Computed values

Q: What does CCSD(T)//ωB97X-D3(BJ) give for the gas-phase dissociative ionization e⁻ + InCl3(OMe2) → InCl3⁺ + Me2O + 2 e⁻ (remark: not checked against measurements)?
A: The 0 K thermochemical threshold energy is 12.20 eV.

Q: What does PBE0-D3(BJ)//ωB97X-D3(BJ) give for the gas-phase dissociative ionization e⁻ + BBr3(NHMe2) → BBr2(NHMe2) + Br⁺ + 2 e⁻ (remark: not checked against measurements)?
A: The 0 K thermochemical threshold energy is 15.80 eV.

Q: What does CCSD(T)//ωB97X-D3(BJ) give for the gas-phase dissociative ionization e⁻ + GaMe2(tBu) → GaMe(tBu) + CH3⁺ + 2 e⁻ (remark: not checked against measurements)?
A: The 0 K thermochemical threshold energy is 13.02 eV.

Task: estimate the B2GP-PLYP-D3(BJ)//ωB97X-D3(BJ) result for the gas-phase ion-pair formation e⁻ + Co(CO)2(NO)(thf) → Co(CO)2(thf)⁺ + NO⁻ + e⁻ (thf: tetrahydrofuran) (remark: not checked against measurements).
Answer: 0 K thermochemical threshold energy 7.13 eV

Task: estimate the B2GP-PLYP-D3(BJ)//ωB97X-D3(BJ) result for the gas-phase ion-pair formation e⁻ + BCl2(hmds) → BCl2⁻ + hmds⁺ (rearranged) + e⁻ (hmds: bis(trimethylsilyl)amido) (remark: not checked against measurements).
Answer: 0 K thermochemical threshold energy 9.97 eV

Q: What does PBE0-D3(BJ)//ωB97X-D3(BJ) give for the gas-phase dissociative electron attachment e⁻ + Cu(nacnac)(C2H4) → Cu(C2H4)⁻ (as loosely held pieces) + nacnac (nacnac: N,N'-dimethyl-2,4-pentanediiminato) (remark: not checked against measurements)?
A: The 0 K thermochemical threshold energy is 3.61 eV.

Task: estimate the PBE0-D3(BJ)//ωB97X-D3(BJ) result for the gas-phase dipolar dissociation e⁻ + Fe(CO)$_{4}$(N$_{2}$) → Fe(CO)$_{3}$(N$_{2}$)⁻ + CO⁺ + e⁻ (remark: not checked against measurements; the double hybrid and the other functionals disagree).
Answer: 0 K thermochemical threshold energy 13.39 eV

Task: estimate the PBE0-D3(BJ)//ωB97X-D3(BJ) result for the gas-phase dissociative ionization e⁻ + BMe3(NHMe2) → BMe2(NHMe2) + CH3⁺ + 2 e⁻ (remark: not checked against measurements).
Answer: 0 K thermochemical threshold energy 13.91 eV

Task: estimate the PBE0-D3(BJ)//ωB97X-D3(BJ) result for the gas-phase dissociative electron attachment e⁻ + NbF5(NMe3) → NbF5⁻ + NMe3 (remark: not checked against measurements).
Answer: 0 K thermochemical threshold energy -0.61 eV

Task: estimate the CCSD(T)//ωB97X-D3(BJ) result for the gas-phase dissociative ionization e⁻ + SnCl2(SMe2) → SnCl2 + Me2S⁺ + 2 e⁻ (remark: not checked against measurements).
Answer: 0 K thermochemical threshold energy 9.48 eV

Task: estimate the ωB97M-V//ωB97X-D3(BJ) result for the gas-phase dissociative electron attachment e⁻ + BMe2(NC4H8) → BMe2⁻ + NC4H8 (ligand: pyrrolidino) (remark: not checked against measurements).
Answer: 0 K thermochemical threshold energy 5.30 eV

Task: estimate the B2GP-PLYP-D3(BJ)//ωB97X-D3(BJ) result for the gas-phase dissociative electron attachment e⁻ + Zr(OMe)3(OSiMe3) → Zr(OMe)3 + OSiMe3⁻ (remark: not checked against measurements).
Answer: 0 K thermochemical threshold energy 2.86 eV